First-principles data

| crystal | symmetry | system | theory | remark | result |
|---|---|---|---|---|---|
| Cl3 K1 | No. 165 | - | r2SCAN+rVV10 | - | volume 26.1 Å³ per atom |
| La2 Sb1 | No. 139 | - | r2SCAN+rVV10 | the magnetic order is undecided | largest atomic moment 0.20 μB; magnetisation 0.10 T; size of the spin polarisation at Fermi level 12 %; lead of parallel spins over the best other order 3 meV per magnetic atom |
| Au3 Bi1 In1 | No. 9 | - | r2SCAN+rVV10 | - | density 13.62 g/cm³; energy above competing phases 64 meV/atom; cohesive energy 3.38 eV/atom; states at Fermi level 0.30 per eV per atom |
| La3Cu4Ge4 | Immm | - | GGA-PBEsol | - | density 7.60 g/cm³; states at Fermi level 0.28 per eV per atom |
| beryllium-doped GaAs with a dopant concentration of 10^19.2 cm⁻³, annealed at 400 °C after growth at 550 °C, an anion share of 0.7 and a hydrogen partial pressure of 10^−1 bar | - | - | VASP (PBEsol) | - | log10 of the holes per cm³ 19.20; acceptor level 0.0202 eV; log10 of the compensating charge per cm³ 12.76; supersaturation -0.578 eV |
| As1 Mo4 | No. 129 | - | r²SCAN | - | net magnetic moment 0.00 μB per atom |
| WS2: monolayer WS2 with 1 S and 3 H added, structure fbff62 | - | - | Our DFT code (PBEsol) | - | energy from the start -1.66 eV |
| K1 Nb2 S4 | No. 187 | (0001) surface plane | r²SCAN | - | surface energy 0.34 J/m² |
| Si:B,P grown at 1100 °C with [B] = 10^20.63 cm⁻³ and [P] = 10^20.3 cm⁻³ | - | - | VASP (PBEsol with hybrid band edges) | - | log10 of the holes per cm³ 20.36; log10 of the compensating charge per cm³ 20.2; log10 of the solubility per cm³ 19.90; supersaturation 0.432 eV |
| Cs2LiScCl6 | R-3m | - | r2SCAN+rVV10 | - | net magnetic moment 0.00 μB per atom |
| 30 µm, 2 × 10¹⁵ cm⁻³ doped 4H-GaN epilayer | - | - | PBE bands corrected to HSE06 with PBE electron-phonon scattering, in energy-diffusion and device equations | - | breakdown voltage 4070 V |
| La1 Pt1 | No. 187 | - | r2SCAN+rVV10 | - | density 10.21 g/cm³; energy above competing phases 269 meV/atom; cohesive energy 6.14 eV/atom; states at Fermi level 1.19 per eV per atom |